Computed values

LaAl3Si [I4mm], neutral La vacancy, 25-atom cell by DFT (PBEsol) → density of states N(E) averaged over approximately EF ± 0.4 eV 0.460 states/eV per atom
(001) ZrBi surface [P4/nmm, tetragonal], 6.3 Å film by r2SCAN meta-GGA → E_surf 0.19 J m⁻²
(101) Mn2NiAl3 surface [P4/mmm, tetragonal], 8.0 Å film by r2SCAN meta-GGA → E_surf 1.96 J m⁻²
Hf2VS4Te2, free-standing 2D crystal by r2SCAN meta-GGA → density of states N(E) averaged over approximately EF ± 0.4 eV 0.286 states/eV per atom, electron spin polarization in an energy window around EF 62.68 %, largest atomic spin magnetic moment 1.621 Bohr magnetons
Zr4CO [P2/m] by DFT (PBEsol) → V/N 16.2 Å³/atom
nevskite (BiSe), Cd atom occupying a Bi lattice site (Cd_Bi) (site 2 of 3), 1 in 18 by DFT-LDA (remark: doubtful) → substitution energy -0.10 eV
(010) In2SnTeO8 surface [Cmmm, orthorhombic], 7.0 Å film by HSE12s+SOC → E_vac − E_CBM 5.66 eV
Ni2Cu3AlIn4 [Cm, monoclinic] by r2SCAN meta-GGA → mass per unit volume 8.293 g/cm³, mean nearest-neighbour distance 2.570 angstrom, unit-cell edge length a 12.55 angstrom, b lattice parameter 4.232 angstrom, c-axis length 7.253 angstrom, β (conventional cell) 124.3 degrees
Y2TiPt3Al4 [P-4m2, tetragonal], neutral Ti-on-Al antisite (Ti_Al) (site 1 of 3), 30-atom cell, from the pure elements by r2SCAN meta-GGA → ΔEf 0.66 eV
(100) Y2Pt2Bi surface [P4/mbm, tetragonal], 7.9 Å film by r2SCAN meta-GGA → workfunction 3.43 eV
Ge11C [C2] by HSE06 hybrid DFT → calculated direct band gap 0.701 eV
Ni2VPO7 [Cm, monoclinic], neutral missing O atom (Va_O) (site 1 of 5), 33-atom cell, from the pure elements by DFT (PBEsol) → ΔEf 3.09 eV